DFT results

[PBE] Co₂La₂P₃Pt₄ (#141): formation energy = -0.9 eV/atom
[LDA] ReS₃SeTi (#156) (remark: doubtful: it includes the strain energy of another functional's geometry): formation energy = -0.9 eV/atom